C10H22Cl4N2Pd in P21/c was studied in r2SCAN+rVV10, where its energy above the convex hull equals 67 meV atom⁻¹, its cohesive energy per atom equals 4.11 eV/atom and its ρ equals 1.84 g/cm³.